DFT results

Crystal	Symmetry	System	Method	Remark	Mean electron mass [electron masses]	measured
Cs₂FeGaS₄	C2	-	DFT (PBE)	doubtful	3.92	-
AsLa₂N	P3m1	-	DFT (r2SCAN)	-	0.37	-
BaHf₂O₆Sr	R3m	-	DFT (PBEsol)	-	0.47	-
As₄Ga₅P	R3m	+1.5% biaxial strain in the (0001) plane, other dimensions held	DFT-LDA	doubtful: the gap is so narrow that the bands may be inverted	0.02	-
tetragonal Ru₂Si₃	-	-	DFT (PBEsol)	-	1.40	Ru2Si3 (orthorhombic, Pbcn): electron mass = 3.9 m_e (Hall mobility and Seebeck)
PbCdSn2S4	C2/m	-1.5% biaxial strain in the (100) plane	DFT (PBEsol)	doubtful: the gap is so narrow that the bands may be inverted	0.23	-
YTaO4	Pmn21	-	DFT-LDA	-	0.97	-
B₂Nb₂O₇S	Cm	-3% biaxial strain in the (010) plane, other dimensions held	DFT (PBE)	-	3.66	-
CaTe₄Zn₃	Amm2	-	DFT (PBE)	-	0.12	-
Cu2PbO2	C2/c	-0.75% biaxial strain in the (010) plane	DFT (PBE)	-	0.43	-
OPb₆Se₅	C2/m	-	DFT (PBE)	doubtful	0.11	-
YLu2ScO6	R3	+0.5% biaxial strain in the (11-20) plane	DFT (r2SCAN)	-	0.54	-
I₂Mg	P4₂/nmc	-	r2SCAN+D3(BJ)	-	0.30	-
O₆PbSr₂Zr	I4/m	-	DFT (PBE)	-	0.39	-
Ca₃O₉SnTi₂	P4/mmm	-	DFT (PBEsol)	-	0.59	-
MoSe₂Te₂W	P6̄m2	+2.4% biaxial strain in the (0001) plane	r2SCAN+rVV10	doubtful: the gap is so narrow that the bands may be inverted	0.63	-
Li4AsH	I41/a	-0.75% uniaxial strain along [001]	AM05	-	0.31	-
GeO₇SiY₂	Cm	+0.5% biaxial strain in the (010) plane	DFT (r2SCAN)	-	0.48	-
PbS	-	two-dimensional crystal	WC	-	0.14	-
AlB₃N₄	Imm2	at 4 GPa	GFN1-xTB (tight binding)	-	0.67	-
Li₉NP₂	R3̄m	+3% biaxial strain in the (10-10) plane, other dimensions held	optB86b-vdW	-	0.39	-
InN₄Sc₃	Cmmm	-	GLLB-SC	-	0.41	-
Ge₃N₈Si₂Sn	Pm	-	DFT (PBE)	-	0.31	-
LiBiI4	Imma	+1% biaxial strain in the (001) plane, other dimensions held	DFT (PBE)	-	0.41	-
NaCsTe	P4/nmm	-	DFT (r2SCAN)	-	0.34	-
Al₂MnTe₄	Fmm2	-1.6% biaxial strain in the (001) plane	DFT (PBE)	-	0.61	-
O₆Pb₂TiZr	P4/mmm	-	DFT (PBE)	doubtful	0.80	-
BaO₄Sn₃	Cm	-	DFT-LDA	-	0.46	-
MgO₄Sc₂	I4/mmm	-	DFT (PBE)	-	0.87	-
HfO₈Ti₃	Cm	-1.5% biaxial strain in the (100) plane, other dimensions held	DFT (PBE)	doubtful	2.19	-
In4GaAlP6	Cm	+1.5% uniaxial strain along [100]	rVV10	-	0.08	-
BN	Fmm2	+2.4% uniaxial strain along [100], other dimensions held	DFT-LDA	-	0.47	-